LC-ωPBE run on Cu₂B₂S₃Se [C2], palladium substitutional on copper, 1/8 substitution finished: calculated occupied-unoccupied gap = 6.095 eV, total magnetization of the cell = 1 μ_B, maximum spin magnetic moment on a single atom = 0.618 μ_B
GGA-PBEsol run on Al₆P₅Sb(100) slab [C2], 5.9 Å thick finished: WF = 5.27 eV
GGA-PBEsol run on IrBaO₃ [P6₃mc] finished: formation energy per atom = -1.68 eV/atom
GGA-PBEsol run on In₅LiLa [P4/mmm] finished: lattice parameter along the a axis = 4.755 angstrom, cell length c = 7.590 angstrom, crystal density = 6.966 g/cm³, mean NN distance = 2.952 angstrom, avg. distance from La to its 12 NNs = 3.324 angstrom
TASK run on Sc₄PS₄ [I4/m] finished: electronic DOS in a window of about ±0.4 eV centered on the Fermi energy = 0.300 states/eV per atom
r2SCAN meta-GGA run on NiCr₄(001) slab [Fmmm], 9.9 Å thick finished: electronic DOS in a window of about ±0.2 eV centered on the Fermi energy = 1.070 states/eV per atom
GGA-PBEsol run on Ga₂In₃Te₅(100) slab [I4/mmm], 8.6 Å thick finished: E_surf = 0.34 J/m²
r2SCAN meta-GGA run on KNaMoO2F4 [P4/nmm], (100) surface, 9.0 Å film finished: EA = 5.25 eV
r²SCAN+SOC run on Pt₂Ir₃La [P6/mmm], neutral lanthanum vacancy defect, 36-atom simulation cell, with respect to the elemental phases (remark: doubtful: it includes the strain energy of another functional's geometry) finished: ΔE_f = 6.66 eV
r2SCAN meta-GGA run on D019 Ti3In [P63/mmc], Cd substituting for In, 1 in 6 finished: lattice parameter along the a axis = 5.891 angstrom, cell length c = 4.776 angstrom, mean distance between the dopant and its 12 nearest neighbours = 2.943 angstrom, relative change in volume per atom = -0.174 %
HSE06 hybrid DFT run on Co4V2SiGe3 [Amm2] (remark: doubtful: the cell isn't fully relaxed) finished: formation energy per atom = -0.10 eV/atom
HSE06 hybrid DFT run on Rh2Cu2Zn3 [R-3m], (0001) surface, 18.1 Å film finished: WF = 4.50 eV
GGA-PBEsol run on GaScY₆N₈ [R-3m], neutral lithium in an interstitial position, 48-atom simulation cell, with respect to the elemental phases finished: ΔE_f = 1.28 eV
r2SCAN meta-GGA run on AuTi₆As₂ [P31m], neutral titanium vacancy defect (6-fold site), 27-atom supercell finished: electronic DOS in a window of about ±0.4 eV centered on the Fermi energy = 0.841 states/eV per atom
r2SCAN meta-GGA run on SrHg2InSb [C2/m] finished: formation energy per atom = -0.45 eV/atom
HSE06 hybrid DFT run on Al₃GaP₃As(11-20) slab [P3m1], 3.9 Å thick finished: calculated direct band gap = 3.011 eV